Within r²SCAN, CoAl [Pm-3m] (isotropic in-plane tensile strain, (110) orientation, out-of-plane lattice spacing optimized) (remark: run without spin, though a magnetic state lies lower at the highest stress) is found to have a strain energy Es at biaxial strain ε = 12% of 297.7 meV per atom, a strain energy Es at biaxial strain ε = 13.1% of 340.9 meV per atom, a strain energy Es at biaxial strain ε = 14% of 375.6 meV per atom, a strain energy Es at biaxial strain ε = 15% of 413.9 meV per atom and a strain energy Es at biaxial strain ε = 16% of 451.2 meV per atom. VAl₃ [I4/mmm] (D0₂₂, uniaxial tension along [110], other stresses relaxed) was studied in r²SCAN, where its deformation energy ΔE at 1% strain in tension equals 1.4 meV per atom, its deformation energy ΔE at 2.5% strain in tension equals 8.1 meV per atom, its deformation energy ΔE at 5% strain in tension equals 30.3 meV per atom, its deformation energy ΔE at 7.5% strain in tension equals 63.3 meV per atom, its deformation energy ΔE at 10% strain in tension equals 104.8 meV per atom and its deformation energy ΔE at 12.5% strain in tension equals 152.3 meV per atom.